We ran PBE0-D3(BJ)/SMD//B3LYP-D4 with 12 explicit outer waters on the aqueous ionization of [La(C6H4O2)(H2O)6]⁺ to [La(C6H4O2)(OH)(H2O)4] and H⁺ accompanied by H2O loss (ligand, in any protonation state: catecholate) (remark: the same calculation in ωB97M-V/SMD missed its lab check; the method's mean absolute error on like measurements is 2.2 log units) and found that its acidity constant pK_a at 25 °C is 9.6.
We ran PBE0-D3(BJ)/SMD//B3LYP-D4 with no outer waters and a literature proton hydration energy on the acid dissociation [TeCl(OH)3(H2O)2] ⇌ [TeOCl(OH)2(H2O)]⁻ + H2O + H⁺ in aqueous solution (remark: the same calculation in ωB97M-V/SMD missed its lab check; the method's mean absolute error on like measurements is 4.1 log units) and found that its acidity constant pK_a at 25 °C is 6.5.
We ran ωB97M-V/C-PCM//B3LYP-D4 with no outer waters and a literature proton hydration energy on the aqueous ionization of [Pb(C2H7O7P2)(H2O)4]⁺ to [Pb(C2H6O7P2)(H2O)3] and H⁺ accompanied by H2O loss (ligand, in any protonation state: 1-hydroxyethane-1,1-diphosphonate) (remark: the same calculation in ωB97M-V/SMD missed its lab check) and found that its acidity constant pK_a at 25 °C is -3.3.
We ran ωB97M-V/C-PCM//B3LYP-D4 with no outer waters and a literature proton hydration energy on the aqueous acid–base equilibrium [MoO2(C3H3O4)2(H2O)] ⇌ H⁺ + [MoO2(C3H2O4)(C3H3O4)(H2O)]⁻ (ligand, in any protonation state: malonate) (remark: the same calculation in ωB97M-V/SMD missed its lab check) and found that its acidity constant pK_a at 25 °C is -6.0.
When the aqueous equilibrium [Fe(C2H7O7P2)(H2O)5]⁺ ⇌ [Fe(C2H6O7P2)(H2O)4] + H2O + H⁺ (ligand, in any protonation state: 1-hydroxyethane-1,1-diphosphonate) is calculated with r²SCAN-D4/SMD//B3LYP-D4 with no outer waters and a literature proton hydration energy (remark: the same calculation in ωB97M-V/SMD missed its lab check; the method's mean absolute error on like measurements is 4.0 log units), the acidity constant pK_a at 25 °C is -2.6.
When the ionization equilibrium [Ru(C2H3O2)(H2O)5]⁺ ⇌ H⁺ + [Ru(C2H3O2)(OH)(H2O)4] in aqueous media (ligand, in any protonation state: acetate) is calculated with r²SCAN-D4/SMD//B3LYP-D4 with 12 explicit outer waters (remark: the same calculation in ωB97M-V/SMD missed its lab check; the method's mean absolute error on like measurements is 2.6 log units), the acidity constant pK_a at 25 °C is 7.4.
When the ionization equilibrium [AsO2(H3SiO4)(OH)]⁻ ⇌ H⁺ + [AsO3(H3SiO4)]²⁻ in water (ligand, in any protonation state: silicate) is calculated with PBE0-D3(BJ)/SMD//B3LYP-D4 with 12 explicit outer waters (remark: the same calculation in ωB97M-V/SMD missed its lab check; the method's mean absolute error on like measurements is 2.2 log units), the acidity constant pK_a at 25 °C is 4.8.